Calculated properties

## Cd2SSe (Pmm2), In substituting for Cd (site 5 of 6), 1 in 16
PET-OMat-S (machine-learned potential) results
ΔE_sub: 0.42 eV

## InGaAl2N4 (Pm), neutral N vacancy (site 3 of 8), 32-atom cell, from the pure elements
MACE-MPA-0 (machine-learned potential) results
energy of formation: 3.90 eV